First-principles data

formula, symmetry, system, theory, calculated smallest direct gap [eV], hole mass (harmonic mean over directions) [m_e], energy relative to the unstrained cell [meV/atom], "mean in-plane stress, positive in tension [GPa]"
TiRuAl2, "F-43m, No. 216", +2.25% isotropic strain within the (111) plane, HSE06, 0.788, 0.528, 15.77, 8.095